- non-crystalline InGaZnO4, O atom (bonded to 1 In, 1 Ga and 1 Zn; 2.77 Å from the defect) at an O vacancy holding one H (charge +1; as H on metal; the missing O was bonded to 1 Ga and 2 Zn; nearest metals Ga at 1.7 Å, Zn at 2.2 Å, Zn at 2.3 Å, Ga at 3.2 Å and Ga at 3.4 Å): r2SCAN (remark: not checked against measurements; a learned potential made the glass; without the cell's charged background, about 0.2 eV higher per unit of positive charge; with the core hole its sign may differ) initial-state O 1s binding-energy shift (relative to its element's mean in the defect-free film) -0.04 eV, initial-state O 1s binding-energy shift (relative to the same atom without the defect) 0.30 eV